Calculated properties

According to r2SCAN, triclinic Co5Fe (No. 2) has an iron 3d density of states at the Fermi energy per eV per iron atom of 0.42 and a cobalt 3d density of states at the Fermi energy per eV per cobalt atom of 0.77.
At the r2SCAN level, tetragonal GaTiZr2 (No. 123) shows a zirconium 4d density of states at the Fermi energy per eV per zirconium atom of 0.52, a titanium 3d density of states at the Fermi energy per eV per titanium atom of 0.29, a gallium 4s density of states at the Fermi energy per eV per gallium atom of 0.009 and a gallium 4p density of states at the Fermi energy per eV per gallium atom of 0.24.
According to r2SCAN, tetragonal FeNi6Pd (No. 123) has an iron 3d density of states at the Fermi energy per eV per iron atom of 0.26, a nickel 3d density of states at the Fermi energy per eV per nickel atom of 0.82 and a palladium 4d density of states at the Fermi energy per eV per palladium atom of 0.54.
According to r2SCAN, orthorhombic AgAu6Ga2 (No. 38) has a silver 4d density of states at the Fermi energy per eV per silver atom of 0.049, a gold 5d density of states at the Fermi energy per eV per gold atom of 0.085, a gallium 4s density of states at the Fermi energy per eV per gallium atom of 0.12 and a gallium 4p density of states at the Fermi energy per eV per gallium atom of 0.36.
According to r2SCAN, monoclinic In7Pt4Y3 (No. 12) has an yttrium 4d density of states at the Fermi energy per eV per yttrium atom of 0.56, a platinum 5d density of states at the Fermi energy per eV per platinum atom of 0.18, an indium 5s density of states at the Fermi energy per eV per indium atom of 0.039 and an indium 5p density of states at the Fermi energy per eV per indium atom of 0.29.
According to r2SCAN, monoclinic GaSn2Y8 (No. 12) has an yttrium 4d density of states at the Fermi energy per eV per yttrium atom of 0.94, a gallium 4s density of states at the Fermi energy per eV per gallium atom of 0.017, a gallium 4p density of states at the Fermi energy per eV per gallium atom of 0.52, a tin 5s density of states at the Fermi energy per eV per tin atom of 0.018 and a tin 5p density of states at the Fermi energy per eV per tin atom of 0.14.
At the r2SCAN level, Zr8NS2 (C2/m) shows a zirconium 4d density of states at the Fermi energy per eV per zirconium atom of 0.99, a nitrogen 2p density of states at the Fermi energy per eV per nitrogen atom of 0.077 and a sulfur 3p density of states at the Fermi energy per eV per sulfur atom of 0.15.
At the r2SCAN level, cubic As3Zr4 (No. 220) shows a zirconium 4d density of states at the Fermi energy per eV per zirconium atom of 0.90, an arsenic 4s density of states at the Fermi energy per eV per arsenic atom of 0.011 and an arsenic 4p density of states at the Fermi energy per eV per arsenic atom of 0.13.
At the r2SCAN level, tetragonal Co4PdPt4 (No. 139) shows a cobalt 3d density of states at the Fermi energy per eV per cobalt atom of 0.77, a palladium 4d density of states at the Fermi energy per eV per palladium atom of 0.43 and a platinum 5d density of states at the Fermi energy per eV per platinum atom of 0.50.
According to r2SCAN, RhPd2Au (R-3m) has a rhodium 4d density of states at the Fermi energy per eV per rhodium atom of 1.53, a palladium 4d density of states at the Fermi energy per eV per palladium atom of 0.84 and a gold 5d density of states at the Fermi energy per eV per gold atom of 0.15.
At the r2SCAN level, hexagonal AgInSc (No. 187) shows a scandium 3d density of states at the Fermi energy per eV per scandium atom of 1.13, a silver 4d density of states at the Fermi energy per eV per silver atom of 0.056, an indium 5s density of states at the Fermi energy per eV per indium atom of 0.022 and an indium 5p density of states at the Fermi energy per eV per indium atom of 0.33.
At the r2SCAN level, tetragonal Al2AuCo (No. 123) shows a cobalt 3d density of states at the Fermi energy per eV per cobalt atom of 0.21, a gold 5d density of states at the Fermi energy per eV per gold atom of 0.056 and an aluminum 3p density of states at the Fermi energy per eV per aluminum atom of 0.13.
According to r2SCAN, tetragonal PdPt14V (No. 123) has a vanadium 3d density of states at the Fermi energy per eV per vanadium atom of 1.24, a palladium 4d density of states at the Fermi energy per eV per palladium atom of 1.26 and a platinum 5d density of states at the Fermi energy per eV per platinum atom of 1.32.
At the r2SCAN level, monoclinic GeRh (No. 14) shows a rhodium 4d density of states at the Fermi energy per eV per rhodium atom of 0.14, a germanium 4s density of states at the Fermi energy per eV per germanium atom of 0.017 and a germanium 4p density of states at the Fermi energy per eV per germanium atom of 0.053.
According to r2SCAN, tetragonal HfPtY (No. 129) has an yttrium 4d density of states at the Fermi energy per eV per yttrium atom of 1.25, a hafnium 5d density of states at the Fermi energy per eV per hafnium atom of 0.76 and a platinum 5d density of states at the Fermi energy per eV per platinum atom of 0.15.
According to r2SCAN, rhombohedral CeIr3 (No. 166) has a cerium 5d density of states at the Fermi energy per eV per cerium atom of 0.31, a cerium 4f density of states at the Fermi energy per eV per cerium atom of 0.87 and an iridium 5d density of states at the Fermi energy per eV per iridium atom of 0.54.
At the r2SCAN level, filled β-manganese Co2Mo3N shows a molybdenum 4d density of states at the Fermi energy per eV per molybdenum atom of 0.57, a cobalt 3d density of states at the Fermi energy per eV per cobalt atom of 1.21 and a nitrogen 2p density of states at the Fermi energy per eV per nitrogen atom of 0.084.
According to r2SCAN, orthorhombic Co3Ge (No. 63) has a cobalt 3d density of states at the Fermi energy per eV per cobalt atom of 0.61, a germanium 4s density of states at the Fermi energy per eV per germanium atom of 0.042 and a germanium 4p density of states at the Fermi energy per eV per germanium atom of 0.19.
At the r2SCAN level, Mg3Pd2AuGa3 (P-62m) shows a palladium 4d density of states at the Fermi energy per eV per palladium atom of 0.16, a gold 5d density of states at the Fermi energy per eV per gold atom of 0.087, a gallium 4s density of states at the Fermi energy per eV per gallium atom of 0.083 and a gallium 4p density of states at the Fermi energy per eV per gallium atom of 0.47.
According to r2SCAN, monoclinic Ag2FePd8 (No. 12) has an iron 3d density of states at the Fermi energy per eV per iron atom of 0.38, a palladium 4d density of states at the Fermi energy per eV per palladium atom of 0.68 and a silver 4d density of states at the Fermi energy per eV per silver atom of 0.081.
At the r2SCAN level, orthorhombic In3Ni2Sr (No. 63) shows a strontium 4d density of states at the Fermi energy per eV per strontium atom of 0.52, a nickel 3d density of states at the Fermi energy per eV per nickel atom of 0.73, an indium 5s density of states at the Fermi energy per eV per indium atom of 0.037 and an indium 5p density of states at the Fermi energy per eV per indium atom of 0.39.
According to r2SCAN, SrMgGa3 (I-4m2) has a strontium 4d density of states at the Fermi energy per eV per strontium atom of 0.30, a gallium 4s density of states at the Fermi energy per eV per gallium atom of 0.029 and a gallium 4p density of states at the Fermi energy per eV per gallium atom of 0.26.
According to r2SCAN+rVV10, rhombohedral AsLa8Sb4Te3 (No. 166) has a lanthanum 5d density of states at the Fermi energy per eV per lanthanum atom of 0.59, a lanthanum 4f density of states at the Fermi energy per eV per lanthanum atom of 0.097, an antimony 5s density of states at the Fermi energy per eV per antimony atom of 0.002, an antimony 5p density of states at the Fermi energy per eV per antimony atom of 0.085, an arsenic 4s density of states at the Fermi energy per eV per arsenic atom of 0.002 and an arsenic 4p density of states at the Fermi energy per eV per arsenic atom of 0.074.
According to r2SCAN, hexagonal GeS2Ta (No. 194) has a germanium 4s density of states at the Fermi energy per eV per germanium atom of 0.066, a germanium 4p density of states at the Fermi energy per eV per germanium atom of 0.28, a tantalum 5d density of states at the Fermi energy per eV per tantalum atom of 0.61 and a sulfur 3p density of states at the Fermi energy per eV per sulfur atom of 0.090.
According to r2SCAN, tetragonal Mg3Rh2 (No. 127) has a rhodium 4d density of states at the Fermi energy per eV per rhodium atom of 0.27.
At the r2SCAN level, monoclinic BiPd6SbSr2 (No. 12) shows a strontium 4d density of states at the Fermi energy per eV per strontium atom of 0.19, a palladium 4d density of states at the Fermi energy per eV per palladium atom of 0.31, a bismuth 6s density of states at the Fermi energy per eV per bismuth atom of 0.040, a bismuth 6p density of states at the Fermi energy per eV per bismuth atom of 0.60, an antimony 5s density of states at the Fermi energy per eV per antimony atom of 0.033 and an antimony 5p density of states at the Fermi energy per eV per antimony atom of 0.53.
According to r2SCAN, cubic Ge6Ir7Mg4 (No. 229) has an iridium 5d density of states at the Fermi energy per eV per iridium atom of 0.40, a germanium 4s density of states at the Fermi energy per eV per germanium atom of 0.031 and a germanium 4p density of states at the Fermi energy per eV per germanium atom of 0.40.
According to r2SCAN, tetragonal MoNi15Zn4 (No. 123) has a molybdenum 4d density of states at the Fermi energy per eV per molybdenum atom of 0.68, a nickel 3d density of states at the Fermi energy per eV per nickel atom of 0.63 and a zinc 3d density of states at the Fermi energy per eV per zinc atom of 0.018.
According to r2SCAN, tetragonal Al2CMn2Y (No. 123) has an yttrium 4d density of states at the Fermi energy per eV per yttrium atom of 0.43, a manganese 3d density of states at the Fermi energy per eV per manganese atom of 0.52, an aluminum 3p density of states at the Fermi energy per eV per aluminum atom of 0.15 and a carbon 2p density of states at the Fermi energy per eV per carbon atom of 0.17.
At the r2SCAN level, rhombohedral CuInSn2 (No. 160) shows a copper 3d density of states at the Fermi energy per eV per copper atom of 0.070, an indium 5s density of states at the Fermi energy per eV per indium atom of 0.12, an indium 5p density of states at the Fermi energy per eV per indium atom of 0.26, a tin 5s density of states at the Fermi energy per eV per tin atom of 0.051 and a tin 5p density of states at the Fermi energy per eV per tin atom of 0.36.
According to r2SCAN, cubic AuGeV6 (No. 200) has a vanadium 3d density of states at the Fermi energy per eV per vanadium atom of 1.27, a gold 5d density of states at the Fermi energy per eV per gold atom of 0.23, a germanium 4s density of states at the Fermi energy per eV per germanium atom of 0.016 and a germanium 4p density of states at the Fermi energy per eV per germanium atom of 0.22.
At the r2SCAN level, tetragonal Ca2MgRh2 (No. 127) shows a calcium 3d density of states at the Fermi energy per eV per calcium atom of 0.14 and a rhodium 4d density of states at the Fermi energy per eV per rhodium atom of 0.30.